Simulation summary

compound; space group; lab value; functional; shear modulus G [GPa]; E-modulus [GPa]; negative ratio of transverse to axial strain; theoretical density [g cm⁻³]; bulk modulus [GPa]; universal anisotropy index A^U
TbAl3; R-3m; TbAl3 (hexagonal): density 5.124 g/cm³ (X-ray density); r²SCAN; 66.3; 156; 0.18; 5.17; 80.1; 0.12
IrTe6Cl3; R-3c; -; r2SCAN+rVV10; 8.2; 22.2; 0.35; 6.06; 24.9; 9.5
Sm2Mn12P7; P-6; -; r²SCAN; 74.9; 175; 0.17; 6.44; 88.7; 0.05
MgCu5; C2/m; -; r²SCAN; 46.6; 124; 0.33; 7.63; 125; 2.4
La2NiIr4Si3; P-4m2; -; r²SCAN; 64.9; 173; 0.34; 11.3; 176; 0.07
La8CoPt2; C2/m; -; r²SCAN; 14.8; 37.9; 0.28; 7.34; 28.1; 0.70
CaCoGa6; P4/mmm; -; r²SCAN; 38.5; 99.7; 0.29; 6.11; 80.8; 0.11
ZnGaON; P3m1; -; r²SCAN; 65.9; 173; 0.32; 5.86; 156; 0.09
TaP3; Imm2; -; r²SCAN; 100; 243; 0.21; 7.11; 137; 0.76
Ti6GeSb2; P-62m; -; r²SCAN; 60.6; 157; 0.29; 6.19; 126; 0.08
BaZrWN4; P21/m; -; r²SCAN; 19.8; 54.7; 0.38; 6.51; 70.5; 25
Sr3Ca2Rh2; C2/m; -; r²SCAN; 13.4; 34.4; 0.28; 4.03; 25.7; 0.60
CaInSn2; P4/mmm; -; r²SCAN; 15.2; 41.3; 0.35; 6.19; 47.4; 0.27
Ta3Al; Cmcm; -; r²SCAN; 82.0; 215; 0.31; 13.6; 189; 0.48
Ba2AgZn6Al; C2/m; -; r²SCAN; 18.1; 48.2; 0.33; 5.75; 47.8; 8.5
HfZr2Pd4As4; Pm; -; r²SCAN; 55.7; 147; 0.32; 9.03; 133; 0.21